DFT results

Formula, Space group, System, Method, Result
ZnGeF6, P-31c, -, PBEsol, elastic constant C33 113.6 GPa; elastic constant C44 41.06 GPa; Poisson's ratio (Hill average) 0.189; longitudinal speed of sound in a polycrystal 4.365 km/s; transverse speed of sound in a polycrystal 2.704 km/s; elastic Debye temperature 391.3 K
GaBN2, R3m, -, PBEsol, elastic constant C33 666.4 GPa; elastic constant C44 120.6 GPa; Poisson's ratio (Hill average) 0.277; Vickers hardness (empirical estimate) 19.53 GPa; longitudinal speed of sound in a polycrystal 8.923 km/s; transverse speed of sound in a polycrystal 4.956 km/s
MgCu2I4, I-42m, -, HSE06, elastic constant C33 24.60 GPa; elastic constant C44 12.32 GPa; Poisson's ratio (Hill average) 0.282; longitudinal speed of sound in a polycrystal 2.551 km/s; transverse speed of sound in a polycrystal 1.404 km/s; elastic Debye temperature 144.4 K
Cu2ScInO4, R-3m, -, PBEsol, elastic constant C33 366.6 GPa; elastic constant C44 18.89 GPa; Poisson's ratio (Hill average) 0.365; longitudinal speed of sound in a polycrystal 5.957 km/s; transverse speed of sound in a polycrystal 2.744 km/s; elastic Debye temperature 390.7 K
Ti2Au2AlIn, P-4m2, -, PBEsol, elastic constant C33 176.0 GPa; elastic constant C44 64.03 GPa; Poisson's ratio (Hill average) 0.315; longitudinal speed of sound in a polycrystal 4.642 km/s; transverse speed of sound in a polycrystal 2.412 km/s; elastic Debye temperature 299.5 K
InSCl, R3m, -, LDA, elastic constant C33 39.50 GPa; elastic constant C44 3.43 GPa; Poisson's ratio (Hill average) 0.368
Cu5PdNi2, I4/mmm, -, r2SCAN, elastic constant C33 220.5 GPa; elastic constant C44 100.9 GPa; Poisson's ratio (Hill average) 0.345; longitudinal speed of sound in a polycrystal 5.232 km/s; transverse speed of sound in a polycrystal 2.545 km/s; elastic Debye temperature 375.8 K
Sr2HfO4, I4/mmm, at p = 15 GPa, r2SCAN, elastic constant C33 359.3 GPa; elastic constant C44 64.61 GPa; Poisson's ratio (Hill average) 0.299; longitudinal speed of sound in a polycrystal 6.713 km/s; transverse speed of sound in a polycrystal 3.593 km/s; elastic Debye temperature 497.4 K
Sr2MgH6, P-3m1, -, PBEsol, elastic constant C33 97.95 GPa; elastic constant C44 43.02 GPa; Poisson's ratio (Hill average) 0.172; longitudinal speed of sound in a polycrystal 5.631 km/s; transverse speed of sound in a polycrystal 3.545 km/s; elastic Debye temperature 511.8 K
CIN, R3m, -, r²SCAN+D3(BJ), elastic constant C33 90.88 GPa; elastic constant C44 2.99 GPa; Poisson's ratio (Hill average) 0.250
Hf4MnPd3, P4/mmm, -, HSE06, elastic constant C33 248.6 GPa; elastic constant C44 50.05 GPa; Poisson's ratio (Hill average) 0.360; longitudinal speed of sound in a polycrystal 4.181 km/s; transverse speed of sound in a polycrystal 1.954 km/s; elastic Debye temperature 251.8 K
Ag2Cu3, R-3m, -, PBEsol, elastic constant C33 223.7 GPa; elastic constant C44 38.62 GPa; Poisson's ratio (Hill average) 0.369; longitudinal speed of sound in a polycrystal 4.439 km/s; transverse speed of sound in a polycrystal 2.023 km/s; elastic Debye temperature 284.0 K